Compound; Symmetry; Theory; Static index of refraction (electronic only); High-frequency dielectric constant ε∞; Real refractive index (589 nm); Optical anisotropy Δn in the long-wavelength limit; Birefringence at a wavelength of 589 nm; Abbe value
LiGe2N3; Cmc21, No. 36; r²SCAN shifted to the HSE06 gap; 2.12; 4.50; 2.17; 0.028; 0.031; 33
RbKNa2Li12Si4O16; I4/m; r²SCAN shifted to the HSE06 gap; 1.59; 2.52; 1.60; 0.011; 0.012; 68